Computed values

B2GP-PLYP-D3(BJ)//ωB97X-D3(BJ) gives the gas-phase dissociative electron attachment e⁻ + InCl2(OSiMe3) → InCl2 + OSiMe3⁻ (remark: not checked against measurements) a 0 K thermochemical threshold energy of 0.83 eV.
r²SCAN predicts that an O atom (bonded to 2 In and 1 Ga at 1.85 to 2.21 Å) in amorphous In-Ga-Zn oxide (In:Ga:Zn = 3:2:1) (defect-free, quenched sample 2) (remark: such values missed their lab check; a learned potential made the glass) has a ¹⁷O quadrupole coupling constant (C_Q) of 4.20 MHz and an asymmetry parameter η of the electric field gradient tensor of 0.51.